DFT results

Within r²SCAN, an O atom (bonded to 4 Zn; 2.58 Å from the defect) at an O vacancy holding two H (charge 0; as two H on metals; the missing O was bonded to 2 In and 1 Zn; nearest metals In at 2.1 Å, In at 2.5 Å, Zn at 2.5 Å, Zn at 2.6 Å and Zn at 3.7 Å) in amorphous InGaZnO4 of low density (4.75 g/cm³) (remark: such values missed their lab check; a learned potential made the glass) is found to have a ¹⁷O quadrupolar coupling constant C_Q of 1.94 MHz and a quadrupolar asymmetry parameter η_Q of 0.68.